Calculated properties

VSiC2 (P3m1), P-on-C substitution (next to 1 Si and 3 V), 12.5% P-doped by PBEsol -> near-Fermi-level density of states (DOS, window half-width ≈ 0.4 eV) 0.517 states/eV per atom, total spin magnetic moment of the cell 0.001 μ_B, max. atomic spin moment ms 0.001 μ_B
AgPb (Pm-3m) by LDA -> near-Fermi-level density of states (DOS, window half-width ≈ 0.4 eV) 0.385 states/eV per atom
ordered TaAs0.5P0.5 (Imm2), Hf-on-Ta substitution (next to 2 As and 4 P), 1 in every 18 substituted by r2SCAN -> near-Fermi-level density of states (DOS, window half-width ≈ 0.4 eV) 0.191 states/eV per atom
cubic Laves phase HfV2, Ti-on-vanadium substitution, 1 in every 16 substituted by PW91 (remark: doubtful) -> near-Fermi-level density of states (DOS, window half-width ≈ 0.4 eV) 1.912 states/eV per atom
Hf4TaC5 (I4/m), neutral Ta-on-Hf antisite defect, 30-atom supercell by MS2 -> near-Fermi-level density of states (DOS, window half-width ≈ 0.4 eV) 0.196 states/eV per atom
Mg5Au (R32), neutral Au-on-Mg antisite defect (next to 3 Au and 9 Mg), 24-atom supercell by r2SCAN+rVV10 -> near-Fermi-level density of states (DOS, window half-width ≈ 0.4 eV) 0.322 states/eV per atom
ordered Ge0.75Sn0.25 (P-4m2), neutral Ge vacancy (next to 4 Ge), 32-atom supercell by PBE -> near-Fermi-level density of states (DOS, window half-width ≈ 0.4 eV) 0.288 states/eV per atom
Pt6ZnAl (P4/mmm) by r2SCAN -> near-Fermi-level density of states (DOS, window half-width ≈ 0.4 eV) 0.647 states/eV per atom
LiIn3 (Pm-3m) by PBEsol -> near-Fermi-level density of states (DOS, window half-width ≈ 0.4 eV) 0.379 states/eV per atom
Ag3Sb (Pmm2), Zn-on-Ag substitution (site 3 of 3), 1 in every 24 substituted by r2SCAN -> near-Fermi-level density of states (DOS, window half-width ≈ 0.4 eV) 0.251 states/eV per atom
B1 LuS by PBE -> near-Fermi-level density of states (DOS, window half-width ≈ 0.4 eV) 0.399 states/eV per atom, maximum zone-centre phonon frequency ω_max of the modelled cell 287.8 cm⁻¹
ordered W0.25Mo0.75N (P-6m2), P-on-N substitution (next to 3 Mo and 3 W), 1 in every 16 substituted by PBEsol -> near-Fermi-level density of states (DOS, window half-width ≈ 0.4 eV) 0.420 states/eV per atom